Simulation summary

When the reaction Mo(C6H6)* + O* → Mo* + cyclo[CH(O)CHCHCHCHCH]* on Mo(111) is calculated with optB88-vdW//rev-vdW-DF2 (remark: this method puts whole depositions too far uphill), the reaction energy with each species adsorbed separately is 1.65 eV.